We ran harmonic transition-state theory on r²SCAN+rVV10//rev-vdW-DF2 on the elementary step CH3NH* → CH3N* + H* at the Al/Co-terminated (110) surface of CoAl (remark: the same calculation in rev-vdW-DF2 missed its lab check on barriers; the slab's lower magnetic state isn't used) and found that its log10 kf(200 °C) in s⁻¹ is 9.8, its log10 kf(300 °C) in s⁻¹ is 10.4, its log10 kf(400 °C) in s⁻¹ is 10.9 and its log10 of the reverse rate constant in s⁻¹ at 300 °C, per site at unit coverages is 2.0.

When the reaction CH3CHCH* → CH3CCH* + H* on Si-terminated MnP-type RhSi(011) (axes b < a < c) is calculated with harmonic transition-state theory on optB88-vdW//rev-vdW-DF2 (remark: the same calculation in rev-vdW-DF2 missed its lab check on barriers), the log10 kf(200 °C) in s⁻¹ is 1.5, the log10 kf(300 °C) in s⁻¹ is 3.4, the log10 kf(400 °C) in s⁻¹ is 4.7 and the log10 of the reverse rate constant in s⁻¹ at 300 °C, per site at unit coverages is 4.9.

We ran harmonic transition-state theory on optB88-vdW//rev-vdW-DF2 on the bond scission of adsorbed CH3C(CH)OH that gives CH3C(CH)O* and H* on iridium (211) (remark: the same calculation in rev-vdW-DF2 missed its lab check on barriers; the barrier may be too low, as DFT didn't follow the whole path) and found that its log10 kf(200 °C) in s⁻¹ is 9.6, its log10 kf(300 °C) in s⁻¹ is 10.2, its log10 kf(400 °C) in s⁻¹ is 10.7 and its log10 of the reverse rate constant in s⁻¹ at 300 °C, per site at unit coverages is 4.0.

We ran harmonic transition-state theory on RPBE//rev-vdW-DF2 on CHCCHCCHCO* dissociation into CHCCHCCH* and CO* on Ru(0001) and found that its log10 kf(200 °C) in s⁻¹ is 6.4, its log10 kf(300 °C) in s⁻¹ is 7.6, its log10 kf(400 °C) in s⁻¹ is 8.6 and its log10 of the reverse rate constant in s⁻¹ at 300 °C, per site at unit coverages is 1.0.

We ran harmonic transition-state theory on rev-vdW-DF2 on the bond scission of adsorbed PFO that gives PO* and F* on molybdenum (110) (remark: this method missed its lab check on barriers) and found that its log10 kf(200 °C) in s⁻¹ is 6.8, its log10 kf(300 °C) in s⁻¹ is 7.9, its log10 kf(400 °C) in s⁻¹ is 8.7 and its log10 of the reverse rate constant in s⁻¹ at 300 °C, per site at unit coverages is 1.0.

When the reaction Mo(NH)(OH)Cl* → Mo(NH)Cl* + OH* on Mo/N-terminated β-Mo2N(001) is calculated with harmonic transition-state theory on optB88-vdW//rev-vdW-DF2 (remark: the same calculation in rev-vdW-DF2 missed its lab check on barriers), the log10 kf(200 °C) in s⁻¹ is 6.5, the log10 kf(300 °C) in s⁻¹ is 7.6, the log10 kf(400 °C) in s⁻¹ is 8.4 and the log10 of the reverse rate constant in s⁻¹ at 300 °C, per site at unit coverages is 9.6.

We ran harmonic transition-state theory on optB88-vdW//rev-vdW-DF2 on cyclo[CH(SiH)CHCHCHCH]* → Cp(ads) + SiH* on the Si-terminated (111) surface of CoSi2 (remark: the same calculation in rev-vdW-DF2 missed its lab check on barriers; the barrier may be too low, as DFT didn't follow the whole path) and found that its log10 kf(200 °C) in s⁻¹ is 0.9, its log10 kf(300 °C) in s⁻¹ is 2.8, its log10 kf(400 °C) in s⁻¹ is 4.2 and its log10 of the reverse rate constant in s⁻¹ at 300 °C, per site at unit coverages is 5.5.

When the splitting of adsorbed CH3CC into adsorbed CH2CC and one hydrogen adatom on the silicon-terminated (10-11) plane of hexagonal MoSi2 is calculated with harmonic transition-state theory on RPBE//rev-vdW-DF2, the log10 kf(200 °C) in s⁻¹ is -1.8, the log10 kf(300 °C) in s⁻¹ is 0.8, the log10 kf(400 °C) in s⁻¹ is 2.6 and the log10 of the reverse rate constant in s⁻¹ at 300 °C, per site at unit coverages is 5.3.

We ran harmonic transition-state theory on RPBE//rev-vdW-DF2 on the reaction SiCl3N(CH3)2* → SiCl2N(CH3)2* + Cl* on Si-terminated tetragonal WSi2(112) (remark: the reactant is unbound in this method, so this means little) and found that its log10 kf(200 °C) in s⁻¹ is 4.0, its log10 kf(300 °C) in s⁻¹ is 5.5 and its log10 kf(400 °C) in s⁻¹ is 6.5.

We ran harmonic transition-state theory on optB88-vdW//rev-vdW-DF2 on the bond scission of adsorbed H2O that gives OH* and H* on platinum (111) (remark: the same calculation in rev-vdW-DF2 missed its lab check on barriers) and found that its log10 kf(200 °C) in s⁻¹ is 3.3, its log10 kf(300 °C) in s⁻¹ is 4.7, its log10 kf(400 °C) in s⁻¹ is 5.7, its log10 of the reverse rate constant in s⁻¹ at 300 °C, per site at unit coverages is 10.9 and its log10 of the reactive sticking coefficient at 300 °C is -6.8.

When the reaction CH3NHC* → CH2NHC* + H* on Ni(111) is calculated with harmonic transition-state theory on rev-vdW-DF2 (remark: this method missed its lab check on barriers), the log10 kf(200 °C) in s⁻¹ is 0.0, the log10 kf(300 °C) in s⁻¹ is 2.1, the log10 kf(400 °C) in s⁻¹ is 3.5 and the log10 of the reverse rate constant in s⁻¹ at 300 °C, per site at unit coverages is 8.1.

We ran harmonic transition-state theory on rev-vdW-DF2 on the reaction Ti(CH3)Cl2* → TiCl2* + CH3* on Si-terminated C54-TiSi2(111) (remark: this method missed its lab check on barriers; a pose that displaces a surface atom is lower) and found that its log10 kf(200 °C) in s⁻¹ is 12.8, its log10 kf(300 °C) in s⁻¹ is 12.9 and its log10 kf(400 °C) in s⁻¹ is 13.0.

When CH3C(CH2)N* → CH3CN* + CH2* on Ni/Si-terminated NiSi(111) is calculated with harmonic transition-state theory on RPBE//rev-vdW-DF2 (remark: the surface itself rearranges), the log10 kf(200 °C) in s⁻¹ is -4.1, the log10 kf(300 °C) in s⁻¹ is -1.1, the log10 kf(400 °C) in s⁻¹ is 1.0 and the log10 of the reverse rate constant in s⁻¹ at 300 °C, per site at unit coverages is 0.4.

We ran harmonic transition-state theory on rev-vdW-DF2 on the reaction Al(N(CH3)2)(acac)* → Al(acac)* + N(CH3)2* on Al-terminated RuAl(100) (acac: acetylacetonate) (remark: this method missed its lab check on barriers) and found that its log10 kf(200 °C) in s⁻¹ is 1.1, its log10 kf(300 °C) in s⁻¹ is 3.3, its log10 kf(400 °C) in s⁻¹ is 4.9 and its log10 of the reverse rate constant in s⁻¹ at 300 °C, per site at unit coverages is 10.1.

We ran harmonic transition-state theory on RPBE//rev-vdW-DF2 on CNH* → CN* + H* on Ru/Si-terminated RuSi(110) with the CsCl structure and found that its log10 kf(200 °C) in s⁻¹ is -0.9, its log10 kf(300 °C) in s⁻¹ is 1.4, its log10 kf(400 °C) in s⁻¹ is 3.0 and its log10 of the reverse rate constant in s⁻¹ at 300 °C, per site at unit coverages is 6.3.

We ran harmonic transition-state theory on RPBE//rev-vdW-DF2 on the reaction Rh(acac)(cod)* + H* → Rh(cod)* + Hacac* on Rh(111) precovered with 10.2 H per nm² (1.57 nm² cell, Hacac: acetylacetone (enol), acac: acetylacetonate, cod: 1,5-cyclooctadiene) (remark: the barrier may be too low, as DFT didn't follow the whole path; DFT didn't follow the whole path; may be too fast, as any rise to the separated fragments isn't counted) and found that its lg(kf/s⁻¹) at 200 °C, site-normalised, unit coverages is 2.9, its lg(kf/s⁻¹) at 300 °C, site-normalised, unit coverages is 4.9 and its lg(kf/s⁻¹) at 400 °C, site-normalised, unit coverages is 6.4.

When CH3NH2* → CH3* + NH2* on Al/Ir-terminated IrAl(110) is calculated with harmonic transition-state theory on rev-vdW-DF2 (remark: this method missed its lab check on barriers), the log10 kf(200 °C) in s⁻¹ is -7.5, the log10 kf(300 °C) in s⁻¹ is -3.6, the log10 kf(400 °C) in s⁻¹ is -0.9, the log10 of the reverse rate constant in s⁻¹ at 300 °C, per site at unit coverages is -5.2 and the log10 of the reactive sticking coefficient at 300 °C is -11.3.

When the reaction H2* + Br* → HBr* + H* on Si-terminated TiSi(210) (axes b < c < a) is calculated with harmonic transition-state theory on rev-vdW-DF2 (remark: this method missed its lab check on barriers), the lg(kf/s⁻¹) at 200 °C, site-normalised, unit coverages is -2.0, the lg(kf/s⁻¹) at 300 °C, site-normalised, unit coverages is 0.7, the lg(kf/s⁻¹) at 400 °C, site-normalised, unit coverages is 2.6 and the log10 of the reverse rate constant in s⁻¹ at 300 °C, per site at unit coverages is 10.5.

When the reaction Cu(iPr-amd)* → Cu* + iPr-amd* on Al-terminated θ-CuAl2(001) precovered with 21.9 Cu per nm² (1.83 nm² cell, iPr-amd: N,N'-diisopropylacetamidinate) is calculated with harmonic transition-state theory on rev-vdW-DF2 (remark: this method missed its lab check on clean surfaces' barriers; the surface itself rearranges; the layer rearranges into a lower form than its reference; the saddle has no imaginary mode on a rigid slab; counts from the reactant's rearranged layer; the layer is metastable; may be too fast, as any rise to the separated fragments isn't counted), the log10 kf(200 °C) in s⁻¹ is 10.3, the log10 kf(300 °C) in s⁻¹ is 10.6 and the log10 kf(400 °C) in s⁻¹ is 10.9.

When Ta(NH)I4* → Ta(HI)NI3* on the N-terminated ε-TaN(10-11) surface is calculated with harmonic transition-state theory on rev-vdW-DF2 (remark: this method missed its lab check on barriers; probably too high; only an estimate, as no saddle converged), the log10 kf(200 °C) in s⁻¹ is -8.7, the log10 kf(300 °C) in s⁻¹ is -4.7 and the log10 kf(400 °C) in s⁻¹ is -1.8.

We ran harmonic transition-state theory on r²SCAN+rVV10//rev-vdW-DF2 on SiCl2N(CH3)2 dissociation into N(CH3)2 and SiCl2 on the Si-terminated (011) surface of PtSi (lattice axes b < a < c) (remark: the same calculation in rev-vdW-DF2 missed its lab check on barriers) and found that its log10 kf(200 °C) in s⁻¹ is 4.1, its log10 kf(300 °C) in s⁻¹ is 5.8, its log10 kf(400 °C) in s⁻¹ is 6.9 and its log10 of the reverse rate constant in s⁻¹ at 300 °C, per site at unit coverages is 5.4.

When the reaction C2H5* → CH3CH* + H* on Co(0001) is calculated with harmonic transition-state theory on rev-vdW-DF2 (remark: this method missed its lab check on barriers), the log10 kf(200 °C) in s⁻¹ is 9.7, the log10 kf(300 °C) in s⁻¹ is 10.4, the log10 kf(400 °C) in s⁻¹ is 10.8 and the log10 of the reverse rate constant in s⁻¹ at 300 °C, per site at unit coverages is 7.7.

We ran harmonic transition-state theory on RPBE//rev-vdW-DF2 on B2(ads) → 2 B(ads) on mixed-terminated (Co/Si) CoSi(100) (remark: the surface itself rearranges; the saddle has no imaginary mode on a rigid slab; a lower path, on which other bonds change too, may exist; the barrier may be far too high, as the path may not begin at the reactant's lowest pose) and found that its log10 kf(200 °C) in s⁻¹ is -7.5, its log10 kf(300 °C) in s⁻¹ is -3.9 and its log10 kf(400 °C) in s⁻¹ is -1.4.

We ran harmonic transition-state theory on r²SCAN+rVV10//rev-vdW-DF2 on CH3CCH2* → CH3* + CH2C* on N/Ti-terminated TiN(100) (remark: the same calculation in rev-vdW-DF2 missed its lab check on barriers) and found that its log10 kf(200 °C) in s⁻¹ is -3.3, its log10 kf(300 °C) in s⁻¹ is -0.6, its log10 kf(400 °C) in s⁻¹ is 1.2 and its log10 of the reverse rate constant in s⁻¹ at 300 °C, per site at unit coverages is 5.2.